At the r²SCAN+rVV10 level, the reaction Ge-Se + HCl → Ge-Cl + H-Se of one molecule with one Ge-Se bond in GeSe2 with an amorphous structure (one bond chosen as representative, 2.35 Å long, coordination 4 Se at the attacked Ge and 2 Ge at the leaving Se, angle at that Se 107°) (remark: a learned potential made the glass) shows a zero-point energy correction to the pre-reaction complex energy (relative to the free gas and the empty glass) of 0.04 eV and a ZPE(products) − ZPE(free reactant molecule) − ZPE(empty glass) of 0.03 eV.
At the B3LYP-D4/C-PCM level, the first intermediate in the aqueous cleavage of the Si-N bond of Si(NH2)F2-NHSiH3 (a cluster model of silicon nitride) by HO2⁻ (keeping its O-O bond) (3 further explicit waters, etchant at 1 mol/L, associative path; at this point: adduct) shows a r(Si–N_leaving) of 1.736 Å, a silicon–oxygen distance in the new bond of 1.730 Å and an angle of the new bond relative to the bond to the leaving group of 118 °.
At the HSE06 hybrid DFT level, an Y dopant on a Ga site in cubic ordered Ga0.75Al0.25P (P-43m) (ordered alloy, chemical potentials referenced to the elemental phases) (remark: a hybrid suits this metal reservoir poorly; not checked against measurements) shows a defect formation energy with E_F halfway between the VBM and CBM of -0.20 eV, a favored charge state for the Fermi level at the gap center of 0.00 e and a defect formation energy at the valence band maximum (q = 0) of -0.20 eV.
At the r2SCAN meta-GGA level, diffusion of Sc through the fcc Rh lattice (remark: this method missed its lab check) shows an energy of substitutional Sc above the most favourable Sc configuration there of 0.00 eV and an energy of the Sc–vacancy complex on Rh sites above the most stable Sc configuration there of 1.69 eV.
At the r2SCAN meta-GGA level, an In atom (with a share of the trapped electrons; neighbours O at 2.19, 2.19, 2.20 and 2.24 Å; nearest metal In at 3.01 Å; 2.76 Å from the defect) at interstitial H (charge -1; as a hydroxyl; nearest metals Ga at 2.7 Å, Zn at 2.7 Å, In at 2.8 Å, In at 3.0 Å and In at 3.2 Å) in amorphous 10:1:1 indium-gallium-zinc oxide (remark: a learned potential made the glass; it may ionize in a larger cell; metals trap two of the electrons, and in HSE06 such forms are almost never as stable as charge +1; includes a lasting rearrangement of the glass) shows a change in s-orbital occupation in the atomic sphere relative to the same atom in the defect-free structure of 0.12.
According to r²SCAN-D4/SMD//B3LYP-D4 with no outer waters, the aqueous half-reaction [WO3F(OH)]²⁻ + H2O + H⁺ + e⁻ ⇌ [WOF(OH)4]²⁻ (remark: the same calculation in ωB97M-V/SMD missed its lab check; the method's mean absolute error on like measurements is 0.26 V) has a standard potential E° vs. SHE of -1.03 V.
At the HSE06 hybrid DFT level, an O vacancy with 2 N in place of 2 O beside it near the interface of amorphous Al2O3 on β-Ga2O3(-201) (in the amorphous Al2O3, 1.1 Å away from interface 1) (remark: one site in one model; the defect moves or rebonds away from this site; this method missed its lab check) shows an isotropic N-14 hyperfine coupling constant of the atom with the largest spin density, charge state +1 of 51.8 MHz.
At the r2SCAN meta-GGA level, the complex formed by an Al dopant on a Si site and a C dopant on a Si site in β-trisilicon tetranitride (net magnetization 1 μB (q = -2), 0 μB (q = -3)) (remark: the pair isn't bound at some charges) shows a mass-weighted structural difference ΔQ = (Σ m_i ΔR_i²)^½ between charge states -2 and -3 of 2.43 amu^½ Å and a maximum displacement of any atom between the q = -2 and q = -3 geometries of 0.42 Å.
According to HSE06 hybrid DFT, the complex formed by a C dopant on an O site and a Zr dopant on a Hf site in monoclinic hafnium dioxide (charge -1, spin 1/2, on the O site with 4 Hf at a mean 2.20 Å, about C1 symmetry, nucleus: Zr with 6 O at 2.06 to 2.30 Å and 1 C at 2.18 Å, part of the defect, 2.18 Å from the atom with the most spin) (remark: this charge is never the stable one; the isotropic part lacks core polarization) has a ⁹¹Zr anisotropic hyperfine coupling constant b (A∥ = a + 2b) of -8.42 MHz.
According to ωB97M-V/SMD//B3LYP-D4, transition state 2 of the aqueous-phase In(OH)2(H2O)-NH2 + HCl reaction (In–N scission, cluster model of InN) (3 further explicit waters, etchant at 1 mol/L, its parts already together, a path on which the metal first binds the new group; at this point: In-N breaks) has an In(central)–N(leaving) Wiberg index of 0.08.
At the ωB97M-V/C-PCM//B3LYP-D4 level, the wet-etch step in which aqueous F⁻ breaks the Si-O bond of the SiO2 cluster model SiF3-OSiH3 (1 M etchant, 4 more waters treated explicitly, associative channel) (remark: this method missed its lab check; in ωB97M-V/SMD it lies below a neighboring minimum, so is no barrier from that side) shows a G_rel of the 3rd TS (2 H transfers, T = 25 °C, separated reactants as reference) of 0.8 kJ mol⁻¹ and a ΔG(isolated reactants → H-transfer TS4) at 25 °C of -7.5 kJ mol⁻¹.
At the rev-vdW-DF2 level, a bilayer of GaSe-type Ga2SSe (Se-Ga-Ga-S from the bottom) on SnS2 in AbC CbbC stacking (sites labeled bottom to top, uppercase for anions and lowercase for cations, strained to the same lattice parameter) (remark: not checked against measurements) shows an out-of-plane potential difference (top minus bottom, in vacuum) of -209.9 mV.
At the HSE06 hybrid DFT level, a Mo dopant on a Zr site in monoclinic zirconium oxide (P2_1/c) (energetically preferred configuration in each charge state) (remark: not checked against measurements) shows a relaxation volume for q = +1, E_F at the VBM of -4.8 Å^3 and a relaxation volume ΔV_rel of the +1 charge state, Fermi energy at the conduction band edge of -5.4 Å^3.
According to r2SCAN meta-GGA, β-Ga2O3 (C2/m) with Lu on 1.67% of the Ga sites (6.3×10²⁰ cm⁻³) (periodic array of neutral dopants, site beside 6 O, at the undoped r2SCAN lattice) (remark: not checked against measurements) has a mean Δa/a_0 (free cell) of 0.214 %, a lattice strain along a if the cell were freed of 0.257 %, a linear strain along b after variable-cell relaxation of 0.254 %, a relaxed-cell strain along the normal to the ab plane of 0.130 %, a dopant-induced linear strain normalized to dopant density of 3.37 Å^3 and a theoretical shift in band-gap energy when only the dopants' lattice strain is included of -0.050 eV.
At the r2SCAN meta-GGA level, an O atom (bonded to 2 Ga and 1 Zn; 3.14 Å from the defect) at interstitial H (charge +1; as a hydroxyl; nearest metals Ga at 2.4 Å, Ga at 2.5 Å, Zn at 2.8 Å, In at 3.4 Å and Zn at 3.5 Å) in amorphous 1:3:6 indium-gallium-zinc oxide (remark: such values missed their lab check; a learned potential made the glass) shows an oxygen-17 quadrupolar coupling C_Q of 4.70 MHz and a η (EFG) of 0.64.
According to rev-vdW-DF2, the band of the bend of OH bonded to Ga and In (the highest in wavenumber of 3 such; one mode per cell) at the reacting site before the step O-H* + O-AlMe2* → (O)2AlMe* + CH4 (earlier: AlMe3 monomer binds at O-H and loses Me as CH4) on InGaZnO4 (amorphous, surface OH: 6.9 nm⁻²) (1.2 nm² supercell) (remark: such values missed their lab check in r2SCAN+rVV10; one small patch, and a learned potential made the glass) has a vibrational frequency in the harmonic approximation of 1029 cm⁻¹.